Formula  Symmetry  System  Method  Remark  Result
triclinic YAgBi22Al8O48  P1, No. 1  -  r2SCANh  -  atomic volume 15.3 Å³/atom
ThOs2P2  I4/mmm  -  r2SCAN+rVV10  -  magnetization M 0.00 μ_B/atom
monoclinic Ca5Ge3O11  C2/m, No. 12  (01-1) facet  r2SCAN  -  ionisation energy 5.90 eV
orthorhombic Cs3VTe4  Pnma, No. 62  -  r2SCAN+rVV10  -  B_0 14 GPa
monoclinic GdTa3O9  P21/m, No. 11  silver interstitial (Ag_i)  r2SCAN  -  relaxation volume Ω_rel of an interstitial silver atom 13.2 Å³; net cell magnetic moment change ΔM for one added Ag atom 0.20 μ_B
monoclinic Mg4TiTaN6  C2, No. 5  (10-1) facet  r2SCAN  -  specific surface energy 0.91 J m-2
arsenopyrite-type RuSbTe  -  (100) facet  RPBE  -  adsorption energy of atomic hydrogen at the GGA-RPBE level -0.25 eV
monoclinic Cr7Se12  C2/m, No. 12  -  r2SCAN  the magnetic order is undecided  maximum local magnetic moment 2.90 μ_B; volume magnetization μ_0M 0.40 T; Fermi-level spin polarization magnitude 68 %; energy by which FM order is favored over the best competing order -3 meV per magnetic atom
triclinic CsSeS  P-1, No. 2  -  r2SCAN+rVV10  -  crystallographic density D_x 3.89 g/cm³; E_coh 3.02 eV/atom
hexagonal ScNb3S6  P6322, No. 182  -  r2SCAN  -  B_0 94 GPa
Ta6Ni16Ga4Ge3  I4/mmm  -  r2SCAN  -  B_0 220 GPa
triclinic AuC12F23  P1, No. 1  spin-restricted  rev-vdW-DF2  -  formation energy per atom -1.09 eV/atom